DFT results

| Compound | Symmetry | System | Method | Remark | Result |
|---|---|---|---|---|---|
| HfZrO4 | Pc | Mg on Hf's site next to W on Hf's site, an ordered alloy, in its lowest form at each charge | hybrid DFT (HSE06) | the supercell may bias an open shell's anisotropy; its two charges lie on unlike sites or axes; it may have changed its form; not checked against measurements | (0/-1) charge transition level above the VBM at +2% biaxial strain in the (001) plane 3.545 eV |
| zinc-blende ZnSe | - | Fe replacing Zn (FeZn), global-minimum configuration found for each charge state | hybrid DFT (HSE06) | a doubtful electronic state; it may have changed its form; not checked against measurements | (+1/0) charge transition level above the VBM at +2% biaxial strain in the (001) plane 0.216 eV |
| wurtzite GaN | - | N-Al pair (N_i–Al_Ga), global-minimum configuration found for each charge state | hybrid DFT (HSE06) | it may have changed its form; not checked against measurements | (+1/0) charge transition level above the VBM at +2% biaxial strain in the (001) plane 1.850 eV |